SnPd5Te2 (space group I4/mmm), (001)-plane biaxial strain: -2%; rev-vdW-DF2; density of states N(E) averaged over approximately E_F ± 0.2 eV: 0.318 states/eV per atom; strain energy per atom: 7.363 meV per atom; half-trace of the in-plane stress tensor (compression negative): -3.256 GPa
Ti3Pt2NiSi3 (space group Imm2); PET-OMat-S (machine-learned potential); volume per atom: 16.2 Å3/atom
Zn3Hg2Te5 (space group I-4m2), (001)-plane biaxial strain: +3%; GGA-PBEsol; volume per atom: 31.2 Å3/atom
MgCaPH (space group P63mc); GGA-PBEsol; reciprocal of the direction-averaged inverse hole effective mass: 0.501 mₑ
Cu7W6 (space group R-3m); EAM (force field); lowest zone-center optical phonon frequency (negative if imaginary): 66.06 cm-1
CuBC4N4 (space group P-43m), -1% biaxial strain in the (110) plane; TM; volume per atom: 15.7 Å3/atom
L12 SnNi3, biaxially strained by +1% in the (001) plane, cell otherwise fixed; r²SCAN (remark: doubtful: the average over energy may be far from the value at the Fermi level itself, and can even change the other way); density of states N(E) averaged over approximately E_F ± 0.2 eV: 0.694 states/eV per atom
Al7AsSb6 (space group I-4m2); PET-OMat-S (machine-learned potential); single-crystal elastic constant C44: 37.48 GPa; ν_H: 0.260; hardness (Vickers, empirical estimate): 4.382 GPa; v_L (polycrystal): 4.706 km s⁻¹; polycrystalline shear wave velocity: 2.681 km s⁻¹; Debye temperature Θ_D from the average sound velocity: 288.1 K